Calculated properties

compound & case & method & remark & effective electron correlation energy, U_eff, of the defect in charge state -1 [eV] \\
\hline
C_i near SiO$_{2}$ on polar-face 4H-SiC (model 3) & 5.0 Å into amorphous SiO$_{2}$ from interface 2 (C face, (000$\bar{1}$), of 4H-SiC), bonded to 1 O + 1 Si at charge +2 and to 1 O + 2 Si at charge -2 & HSE06 & one site in one model; includes a wider rearrangement of the stack; the defect moves or rebonds away from this site; this method missed its lab check & 0.94 \\